Simulation summary

At the r2SCAN level, Ni substitution for Si at the (114)[1-10] symmetric tilt GB in C11b-type WSi2 (areal solute density 1/0.82 nm⁻²) (remark: not checked against measurements; the fracture surfaces are metastable) shows a Rice-Wang embrittlement energy per solute atom, signed negative for embrittlers and positive for cohesion enhancers, solute not redistributed after cleavage of 1.62 eV, a solute-induced change in work of separation, without solute migration to a more stable surface site of 0.32 J m-2 and an energy to transfer the solute from a substitutional site in bulk WSi2 to the free-surface site where cleavage leaves it of -0.36 eV.
At the HISS level, Mg on Si's site next to Ti on Si's site in 4H-SiC (P63mc) (on the quasi-cubic site of Si and the quasi-cubic site of Si, net spin 1 μB at charge -1 and 0 μB at charge -2) (remark: this method missed its lab check) shows a trap level Et − Ev (2-/1-) of 1.37 eV and a trap depth Ec − Et (2-/1-) of 2.31 eV.
At the r2SCAN ΔSCF on r2SCAN+rVV10 geometries level, a C atom (in C4H10GaO3; bonded to 2 H, O and C) of the adsorbed product of the step O-GaEt2* + O3 → O-GaEt(CH2CH2-OOOH)* (earlier: GaEt3 binds at O-H and loses Et as C2H6) on hydroxylated β-Ga2O3(010), with 5.8 terminal OH and 5.8 bridging OH per nm² (coverage 0.73 per nm²) (remark: not checked against measurements; the product may have lower forms) shows a C 1s XPS chemical shift vs. C bonded to 3 H and one C in gaseous TEGa of 1.14 eV, an initial-state part of the C 1s shift (relative to C bonded to 3 H and C in gaseous GaEt3) of 2.23 eV and a final-state C 1s core-level shift contribution relative to the C bonded to 3 H and C in free GaEt3 molecules of -1.09 eV.
According to r2SCAN+rVV10, wurtzite AlN with Zr on 6.25% of the cation sites and compensating vacancies on 2.08% of the cation sites ((0001) film at -1% biaxial strain, one quasi-random Al44Zr3N48 cell, lowest unconstrained path found for polarization reversal in 48 formula units) (remark: not checked against measurements) has a polarization reversal barrier of 76.4 meV per formula unit.
At the rev-vdW-DF2//r2SCAN+rVV10 level, the reaction O-H* + Cu(dmap)2 → O-Cu(dmap)* + Hdmap (first ligand exchange; dmap = 1-dimethylamino-2-propoxo) on hydroxylated α-Al2O3(0001) with 15.3 bridging OH/nm² (1.37 nm² supercell) (remark: not checked against measurements) shows an E_ads of the unreacted molecule (negative = bound) of -1.45 eV, an energy change on going from the separated reactants to the separated products of 0.27 eV, a reaction energy from separated reactants to separated products, best site found of 0.04 eV, a product-complex energy relative to the separated reactants (products adsorbed, not yet desorbed) of -0.50 eV and a desorption energy of the gas-phase product of 0.77 eV.
At the r2SCAN+rVV10 level, polar orthorhombic (Pca21) ZrO2 with Ga on 9.38% of the cation sites and V on 9.38% of the cation sites (stress-free, one quasi-random Zr26Ga3V3O64 cell) (remark: the polar phase is strongly distorted) shows a mean Z* of Ga of 3.49 e, a mean Z* of Zr of 5.44 e, a mean Z* of V of 5.52 e and a mean Z* of O of -2.63 e.
According to PBEsol, the band of the Mo-S stretch of S bonded to Mo and Zn (one mode per cell) at the reacting site after the step S-H* + MoO2Cl2 → S-MoO2Cl* + HCl on one-third dissociated H2S monolayer on zinc-blende ZnS(110) (one molecule per surface Zn, fragments SH and H) (1.2 nm² surface cell) (remark: not checked against measurements; the product may have lower forms; rough, from few k-points) has an integrated IR absorption intensity per cell, summed over both in-plane polarisations of 57 km/mol.
At the r2SCAN level, an O atom (bonded to 4 In and 1 Zn; 3.47 Å from the defect) at an O vacancy with one H 3.7 Å away (charge -1; as H on metal; the missing O was bonded to 3 In; the metals nearest to the vacant site are In at 1.9 Å, In at 2.0 Å, In at 2.4 Å, In at 2.7 Å and Zn at 4.0 Å) in amorphous indium zinc oxide with an atomic In:Zn ratio of 5:1 (remark: such values missed their lab check; a learned potential made the glass; the structure isn't a minimum in HSE06; it may ionize in a larger cell; metals trap two of the electrons, and in HSE06 such forms are almost never as stable as charge +1; the sign means little, as η is near 1) shows a C_Q(¹⁷O) of 1.42 MHz and an electric field gradient asymmetry parameter of 0.92.